orthorhombic NiV2O6 (nickel(II) metavanadate) (Cmmm)
functional: HSE06 hybrid DFT
calculated bandgap: 1.4 eV

Ga2TeS (P-3m1), P-3m1 order with 0% unlike pairs
functional: vdW-DF3-opt1
calculated bandgap: 0.6 eV

trigonal C2CrMo3N2 (P3m1)
functional: r2SCAN meta-GGA
calculated bandgap: 0.0 eV

monoclinic AsBi2Se2 (C2/m), at 2 GPa
functional: HSE06+D3(BJ)
calculated bandgap: 0.3 eV

tetragonal Ag2CuSn2 (I4mm)
functional: vdW-DF3-opt1
calculated bandgap: 0.0 eV

HfNbW2Si2 (Amm2)
functional: r2SCAN meta-GGA
calculated bandgap: 0.0 eV

MgCd3Zn2S6 (P3m1), -3% biaxial strain in the (11-20) plane, other dimensions held
functional: r2SCAN meta-GGA
calculated bandgap: 2.0 eV

rhombohedral Al8CaY3 (R3m), ε_biax = -3% in the (0001) plane, all other strains zero
functional: TASK
calculated bandgap: 0.0 eV

rhombohedral LuNi2O6Ta (R3)
functional: r2SCAN meta-GGA
calculated bandgap: 2.4 eV

tetragonal AgIr6Pt (P4/mmm)
functional: HSE06 hybrid DFT
calculated bandgap: 0.0 eV

monoclinic Cu2Ga2S3Te (C2)
functional: r2SCAN meta-GGA
calculated bandgap: 1.0 eV

orthorhombic B2NP (Pmma)
functional: SCAN
calculated bandgap: 0.4 eV